DFT results

Niobium replacing tantalum (Nb_{Ta}) in N6Ta5 (P6_3/mcm) (most favorable crystallographically distinct site) was studied in PBEsol on r2SCAN geometries (remark: not checked against measurements), where its dissolution energy of Nb with elemental bulk Nb and Ta as reference states equals -0.06 eV. a rutile cell of 16 TiO2 formula units with 1 Ti replaced with Zn and 2 H inserted interstitially (most stable configuration found, fully relaxed (zero stress), space group P-1, rutile cell axes ordered a ≤ b, single domain, clamped, 0 K) was studied in DFT (LDA) (remark: the same calculation in r2SCAN+rVV10 missed its lab check; the rutile cell can't hold a distortion that may lower it; functionals disagree over twofold along one direction; functionals disagree on whether it's polar; undoped rutile TiO2 comes out much too soft), where its smallest eigenvalue of the static dielectric tensor equals 86.7, its intermediate principal component of the diagonalized static dielectric tensor equals 113 and its largest principal zero-frequency dielectric constant equals 213. Within LAK on r2SCAN geometries, an O atom (bonded to 1 Ga and 3 Zn; 3.16 Å from the defect) at an O vacancy (charge 0; the missing O was bonded to 2 Ga and 1 Zn; nearest metals Ga at 1.6 Å, Zn at 1.7 Å, Ga at 2.8 Å, Zn at 3.0 Å and Ga at 3.2 Å) in amorphous Ga-Zn oxide (Ga:Zn = 1:1) (remark: such values missed their lab check; a learned potential made the glass; the sign means little, as η is near 1) is found to have a ¹⁷O NMR quadrupolar coupling parameter C_Q of 3.17 MHz. Within LAK with a full core hole on r2SCAN geometries, an O atom (neighbours Zn at 1.96 Å (which has 4 O), In at 2.07 Å (5 O), In at 2.16 Å (5 O), In at 2.37 Å (6 O)) in amorphous multicomponent oxide with In, Ga and Zn cations in a mole ratio of 2:1:3 (pristine structure from quench run 6, 1 eV line broadening, absolute energy scale set by the measured peak of ZnO) (remark: not checked against measurements; a learned potential made the glass) is found to have a σ_peak (O K-edge absorption, 1st of 4 peaks) of 0.80 Mb, an O K-edge XAS intensity at the top of peak 2 of 4 (as a cross section) of 0.68 Mb, an O K-edge NEXAFS cross section at the 3rd of 4 maxima of 0.79 Mb and an O K-edge XAS peak cross-section (peak 4 of 4) of 0.38 Mb. An O atom (bonded to 3 Ga; 2.68 Å from the defect) at an O vacancy (charge 0; the missing O was bonded to 3 Ga; nearest metals Ga at 1.4 Å, Ga at 1.6 Å, Ga at 2.6 Å, Ga at 3.3 Å and Ga at 3.3 Å) in non-crystalline Ga-Zn oxide of metal composition Ga:Zn = 5:1 was studied in HSE06 on r2SCAN geometries (remark: such values missed their lab check; a learned potential made the glass; includes a lasting rearrangement of the glass), where its ¹⁷O NMR quadrupolar coupling parameter C_Q equals 4.25 MHz. An In atom (bonded to 6 O at 2.12 to 2.35 Å) in amorphous multicomponent oxide with In, Ga and Zn cations in a mole ratio of 3:1:1 (pristine, quenched model 6) was studied in LAK on r2SCAN geometries (remark: such values missed their lab check, which had only other elements; a learned potential made the glass), where its ¹¹⁵In NQCC (C_Q) equals -74 MHz. H3PO4-assisted hydrolysis of the Si–N bond in the silicon nitride cluster model SiF3-NHSi(OH)3 in aqueous solution (3 additional explicit water molecules, 1 M etchant, associative mechanism) was studied in LC-ωPBE-D3(BJ)/SMD//B3LYP-D4 (remark: this method missed its lab check), where its Int3 adduct free energy vs. free reactants (25 °C) equals -42.6 kJ mol⁻¹, its Gibbs free energy of the fourth intermediate (adduct) relative to the separated reactants at 25 °C equals -28.2 kJ mol⁻¹, its Gibbs free energy of the fifth intermediate (adduct) relative to the separated reactants at 25 °C equals 16.6 kJ mol⁻¹, its G(TS6, Si-O breaking) − G(separated reactants) at 25 °C equals 24.1 kJ mol⁻¹, its relative free energy ΔG of the adduct intermediate Int6 at 25 °C with the separated reactants taken as zero equals -17.2 kJ mol⁻¹ and its Gibbs energy of the seventh transition state relative to the separated reactants, Si-N breaks, 25 °C equals -1.5 kJ mol⁻¹. Within r2SCAN+rVV10, SiHMe3 adsorbed on bare θ-TaN(0001), ending in Ta (coverage 1.12 per nm², reacted: split into SiC3H9 (on Ta) and H (on Ta), 1 Si-H bond opened) (remark: this method missed its lab check; the surface is metastable, as it has a lower form; other products may be lower) is found to have a reactive adsorption energy from the gas (negative if exothermic) of -3.37 eV. A Cl atom (bonded to Ta; one of 5 alike) of intact adsorbed TaCl5 on bare, unpassivated (110) GaAs (adsorbed at a surface density of 0.74 × 10¹⁴ per cm²) was studied in PBEsol ΔSCF on r2SCAN+rVV10 geometries (remark: its lab check passed, but had no case like this; less sure, as electrons probably drifted into a level that the hole pulls down), where its BE(Cl 2p3/2) relative to E_vac of the surface prior to adsorption (single-line experimental calibration) equals 203.93 eV. substitutional N on an O site with added H near the amorphous Al2O3/amorphous InGaZn4O7 interface (a-Al2O3 side of interface 1, d = 0.3 Å) was studied in hybrid DFT (HSE06) (remark: one site in one model; this method missed its lab check), where its isotropic HFCC (14N) of the atom with the largest spin population, charge state +5 equals 51.2 MHz. Within TASK, Cl interstitial near the SiO2/Si3N4 interface (z = 2.5 Å into a-SiO2 (z = 0 at interface 2), nearest bonded atoms 1 N at q = +1 and 1 Si at q = -1) (remark: one site in one model; one charge is only metastable; its depth differs with its charge; the same calculation in HSE06 missed its lab check) is found to have a +1/0 CTL referenced to the VBM of amorphous Si3N4 of -0.31 eV. A surface N atom (bonded to 3 H and Ga; donating 2 H bonds to N, donating an H bond to O; 0.1 Å below the adsorbate-free surface's top heavy atom) beside reacted hexafluoroacetylacetone (enol) (split into C5HF6O2 (with no bond to the surface) and H (on N)) on (0001) face of GaN with three quarters of its outermost gallium atoms bound to NH2 and the remainder to NH3 (adsorbed at a surface density of 0.95 × 10¹⁴ per cm²) was studied in r2SCAN ΔSCF on r2SCAN+rVV10 geometries (remark: its lab check passed, but had no case like this; the slab has an unscreened polarization field; the slab's own field lowers the top's lines by roughly 0.2 eV against the substrate's; other products may be lower), where its BE(N 1s) relative to E_vac of the surface prior to adsorption (single-line experimental calibration) equals 403.22 eV, its N 1s relative binding energy (substrate line set to zero) equals 2.28 eV and its ΔBE_initial(N 1s) vs. substrate peak equals 0.80 eV.